Calculated properties

According to PBEsol, RuO2 (P42/mnm) (rutile-type structure, in shear on (010) along [001], other stresses relaxed) (remark: not checked against measurements; in r2SCAN an instability sets in before the peak; the crystal gives way abruptly) has an engineering shear strain γm corresponding to the stress maximum of 26.1 %.

According to r²SCAN+rVV10, the band of the symmetric C-H stretch of CH3 bonded to S (one mode per cell) at the reacting site after the step OH* + MeSO3H → O3SMe* + H2O on hydroxylated (-111) face of monoclinic-phase HfO2 with singly coordinated OH at 2.3 nm⁻² and bridging OH at 2.3 nm⁻² (in-plane cell area of 1.3 nm²) (remark: such values missed their lab check in r2SCAN+rVV10; the product may have lower forms) has a harm. freq. of 3052 cm-1, an anharmonic wavenumber estimated from a Morse potential of 2927 cm-1 and an ω_harm (D in place of H) of 2185 cm-1.

According to HSE06 ΔSCF on r²SCAN+rVV10 geometries, an O atom (bonded to C, and to Zn of the surface; accepting an H bond from O) of intact adsorbed acetylacetone (enol) on bare zinc-blende ZnS(110) (coverage 0.82 per nm²) (remark: not checked against measurements; less sure, as electrons probably drifted into a level that the hole pulls down) has an O 1s binding energy minus that of O bonded to C in gaseous acetylacetone of 0.52 eV.

According to RPBE on r²SCAN geometries, vacancy-mediated migration of Hf in MoP (P-6m2) (at a Mo lattice site with a paired Mo vacancy, rich limits bounded by the pure elements or by spontaneously forming vacancies, no competing compounds included) (remark: the same calculation in r2SCAN missed its lab check; a structure wasn't relaxed in its final electronic state; a saddle isn't fully relaxed; diffusion in real samples may be far faster) has an activation energy for diffusion including vacancy formation in the molybdenum-rich limit of 5.88 eV and an activation energy for diffusion including vacancy formation in the phosphorus-rich limit of 4.63 eV.

According to r²SCAN on r²SCAN+rVV10 geometries, a surface O atom (bonded to 3 Zr, and to Zr of the adsorbate; 1.0 Å below the adsorbate-free surface's top heavy atom) beside the adsorbed product of the step O-Zr(C5H5)(NMe2)2* → O-ZrH(C5H5)(NMe2)* + MeN=CH2 (earlier: ZrCp(NMe2)3 binds at O-H and loses NMe2 as HNMe2) on OH-terminated m-ZrO2(-111) (4.5 bridging OH nm⁻²) (coverage = 0.75/nm2) (remark: the product may have lower forms) has a Bader charge on O in the ground state of -1.35 e and a Bader charge of O with the core hole (hole charge included) of -0.84 e.

According to optB88-vdW on rev-vdW-DF2 geometries, an ordered monolayer of the thiol C6HF5S (R-SH → RS* + H*, R = pentafluorophenyl, H* on a surface anion) on pristine (10-10) surface of wurtzite ZnO (coverage 2.98 molecules nm⁻², 1 per surface cell) (remark: not checked against measurements) has a reaction energy per molecule relative to the uncoated surface and gas-phase molecules (negative = favorable) of -2.49 eV.

At the RPBE//r²SCAN+rVV10 level, the removal of one surface atom as NF3(g) on initially bare HfN(100), after adsorbing 14.7 F per nm² (0.81 nm² cell) (remark: not checked against measurements; a rebuilt layer, which a real surface needn't reach; an upper bound; r2SCAN+rVV10's magnetism here may be an artefact) shows a removal energy of the most easily removed site found, with surface species providing any ligands of 12.15 eV.

At the HSE06-D3//r²SCAN+rVV10 level, BCl3/Si(100)-(2×1)-Br (one Br bonded to each dimer atom) (adsorbed without dissociation, 0.85/nm²) (remark: not checked against measurements) shows a ΔE_ads (negative means binding) of -0.33 eV.